DFT results

MgBe2Se3 in Cmc21, temperature: 300 by r2SCAN+rVV10 → highest principal lattice thermal conductivity (LTC) at 300 K from an r2SCAN phonon BTE calculation 20.40 W/mK, isotropic average of the lattice thermal conductivity tensor at 300 K without isotopic disorder (phonon Boltzmann equation, r2SCAN meta-GGA) 21.90 W/mK, 4ph scattering rate Γ_4ph normalised by the total rate for heat-carrying modes at 300 K (BTE with r2SCAN force constants) 6.8 %, Λ at κ_cum/κ_L = 0.5 (r2SCAN phonon BTE, 300 K) 159.8 nm, κ_lat along the a axis at 300 K from the phonon Boltzmann equation in r2SCAN 18.18 W/mK, b-axis κ_l at T = 300 K obtained by solving the BTE with the r²SCAN functional 20.40 W/mK
Cd4SeS3 in Pmn21 by DFT (r2SCAN) → highest principal lattice thermal conductivity (LTC) at 300 K from an r2SCAN phonon BTE calculation 8.89 W/mK
Ca1 O3 in Aea2, #41 by DFT (r2SCAN) → highest principal lattice thermal conductivity (LTC) at 300 K from an r2SCAN phonon BTE calculation 3.15 W/mK
Cu2CdSiSe3S in Cm by DFT (r2SCAN) → highest principal lattice thermal conductivity (LTC) at 300 K from an r2SCAN phonon BTE calculation 3.47 W/mK